{"compound": "AlInSc2", "space_group": "Fm-3m, No. 225", "method": "hybrid DFT (HSE06)", "V/N [Å3/atom]": 20.8}